DFT results

1. AlSb, point defect C<sub>Al</sub>, charge state -1: r²SCAN C–Sb distance to the 4 nearest Sb neighbors 2.39 Å, C–Sb bond-stretching force constant (4 nearest Sb neighbours) 3.4 eV/Å²
2. SiO<sub>2</sub>(101) (α-cristobalite, 4.9 single silanols/nm²), band of the bend of OH bonded to Si (mixed with the Si-O stretch of OH bonded to Si; motion of the slab's own bonds; the lower in wavenumber of 2 such; one mode per cell) at the reacting site before the step O-SiMe3* + AlMe3 → O-AlMe2* + SiMe4 (earlier: SiMe3(NMe2) binds at O-H and loses NMe2 as HNMe2), computational cell 1.6 nm² in area: rev-vdW-DF2 (remark: such values missed their lab check in r2SCAN+rVV10) harmonic frequency ω 866 1/cm
3. amorphous Ga-Zn mixed oxide with a molar Ga-to-Zn ratio of 1:5, Zn atom (bonded to 4 O; 3.12 Å from the defect) at an O vacancy holding one H (charge -1; as H on metal; the missing O was bonded to 5 Zn; nearest metals Zn at 2.0 Å, Zn at 2.0 Å, Zn at 2.2 Å, Zn at 2.4 Å and Zn at 2.5 Å): LAK on r²SCAN geometries (remark: such values missed their lab check; a learned potential made the glass; it may ionize in a larger cell; metals trap two of the electrons, and in HSE06 such forms are almost never as stable as charge +1) nuclear quadrupole coupling constant C_Q of ⁶⁷Zn 22.0 MHz
4. amorphous In-Zn mixed oxide with a molar In-to-Zn ratio of 2:1, O atom (neighbours Zn at 1.98 Å (which has 3 O), Zn at 2.09 Å (5 O), In at 2.20 Å (6 O), In at 2.23 Å (5 O); 2.45 Å from the defect) at an O vacancy (charge 0; the missing O was bonded to 3 In and 1 Zn; nearest metals In at 1.7 Å, Zn at 1.8 Å, In at 2.2 Å, In at 3.0 Å and In at 3.3 Å), 1 eV smearing, energy calibration from the experimental ZnO peak position: r²SCAN with half a core hole (remark: not checked against measurements; a learned potential made the glass; it may ionize in a larger cell) absolute height of the 1st of 2 peaks in the oxygen K-edge absorption spectrum 0.97 Mb, σ<sub>abs</sub> at O K-edge peak 2 of 2 1.00 Mb